With hybrid DFT (HSE06), we obtain for NbAl2 in P2/m a density of states within about 0.2 eV of the Fermi level of 0.424 states/eV per atom. With DFT (r2SCAN), we obtain for the Sc-Ru-Ga compound Sc2Ru3Ga in Cmmm (using the Sc2Ru3Sn cell parameters) a density of states within about 0.2 eV of the Fermi level of 0.938 states/eV per atom, a Drude plasma energy (mean over directions) of 5.014 eV and a resistivity times mean free path, ρλ (mean over directions) of 9.229 10⁻¹⁶ Ω m².